{"formula": "Mo₄Cr₂NbHf", "sg": "P4/mmm", "case": "-1% axial strain in the [001] direction", "xc": "r²SCAN", "computed E_gap [eV]": 0.00}
{"formula": "Hf₂BiKO₆", "sg": "Amm2", "case": "ε_biax = +2.4% in the (001) plane", "xc": "HSE06", "computed E_gap [eV]": 4.74}